DFT results

Cu2Te2O5Cl2 in P-4, S substituting for Cl, 25% S; TASK (remark: not the ground state; doubtful: the moment doesn't fit the electron count, so bands are partly filled on this k-mesh); total spin moment per cell: 1.985 Bohr magnetons; largest on-site spin moment: 0.616 Bohr magnetons
Sn₄PtIr in P4/mmm, tetragonal; HISS (remark: doubtful); DOS within ~0.4 eV of EF: 0.230 states/eV per atom
MoTiS₂Te₂ in P6̄m2, hexagonal; HSE06; largest on-site spin moment: 0.075 Bohr magnetons
PtZrSi in P6₃mc, hexagonal, (101̄0) face, 3.6 Å thick film; HSE06; computed energy gap: 0.00 eV
Fe₇Mn in Cmmm, orthorhombic, (100) face, 6.9 Å thick film; r2SCAN; computed energy gap: 0.00 eV
ZnRh₂Y₂ in C2/c, monoclinic; SG4 (remark: doubtful: it includes the strain energy of another functional's geometry); E_form: -0.69 eV/atom
ordered InP₀.₃₇₅As₀.₆₂₅ in P3m1, trigonal, neutral As vacancy (V(As)) (site 4 of 5), 48 atoms per supercell; PBEsol (remark: doubtful); total spin moment per cell: 0.333 Bohr magnetons; largest on-site spin moment: 0.027 Bohr magnetons
InAl₂Co₃Ir₃Hf₃ in Imm2, orthorhombic; vdW-DF2 (remark: doubtful: it includes the strain energy of another functional's geometry); E_form: -0.64 eV/atom